RuRhCo2Al4 (I4/mmm) / BEEF-vdW / density of states within about 0.2 eV of the Fermi level 0.297 states/eV per atom / shear modulus (Hill average) 117.9 GPa / Young's modulus (Hill average) 291.6 GPa / elastic constant C11 344.4 GPa / elastic constant C12 93.59 GPa / elastic constant C13 113.7 GPa
Mo2Cr2C3 (C2/m), uniaxial strain ε = +0.75% along [010] / OFR2 / density of states within about 0.2 eV of the Fermi level 0.700 states/eV per atom